Compound	Space group	System	observed	Method	Remark	Result
Co2 Ni1 Ru1 Si4	R-3m, No. 166	-	-	DFT-r2SCAN	doubtful: it includes the strain energy of another functional's geometry	formation energy -0.3 eV per atom
B2 Co1 Ni1	Pmn2₁, No. 31	-	-	PET-OMat-S (machine-learned potential)	-	shear modulus (Hill average) 121.8 GPa; Young's modulus (Hill average) 318.6 GPa; Poisson's ratio (Hill average) 0.308; longitudinal speed of sound in a polycrystal 7.737 km/s; transverse speed of sound in a polycrystal 4.076 km/s; elastic Debye temperature 681.7 K
Cd1 S2 Zn1	P-4m2, No. 115	with the lattice vectors of CdZnSe₂	-	DFT-r2SCAN	-	mean electron effective mass 0.15 electron masses
SiCO4	Cmmm	-	-	GW (G₀W₀@PBE)	-	calculated smallest direct gap 3.798 eV
H2 K1 Na1 Se2	Pm, No. 6	-	-	MACE-MPA-0+D3(BJ) (machine-learned potential)	doubtful: it relaxed to a cell whose proportions differ from the given one's by over 8%	lowest optical phonon at the zone centre (negative if imaginary) 42.35 cm⁻¹
Cd6 Se5 Te1	P3m1, No. 156	-	-	DFT-PBE	-	elastic constant C44 12.11 GPa; Poisson's ratio (Hill average) 0.353; longitudinal speed of sound in a polycrystal 3.365 km/s; transverse speed of sound in a polycrystal 1.604 km/s; elastic Debye temperature 171.4 K
Co1 Ge1 Mn1 Si1	P2₁, No. 4	+1% (001) biaxial strain	-	DFT-PBEsol	-	volume 12 Å³ per atom
B2 Sc1 Ta1	Pmn2₁, No. 31	(010)-plane biaxial strain: +1.5%, cell clamped out of plane	-	PET-OMat-S (machine-learned potential)	-	energy relative to the unstrained cell 8.081 meV/atom; mean in-plane stress, positive in tension 6.800 GPa
TiZrSi2O8	I-4m2	-	-	SevenNet-0 (machine-learned potential)	-	volume 11 Å³ per atom
Mo	Im-3m	+2.4% uniaxial strain along [111], other dimensions held	unstrained Mo (Im-3m): band gap = 0 eV (a metal, no gap)	DFT (LDA)	-	calculated band gap 0.0 eV
C5 Ge1 Si4	I-4, No. 82	with the lattice vectors of SnSi₄C₅	-	PBE0@PBE	-	calculated smallest direct gap 3.607 eV
Ba3Mg2HgB3O9F3	R3	-	-	DFT-PBE	-	formation energy -2.7 eV per atom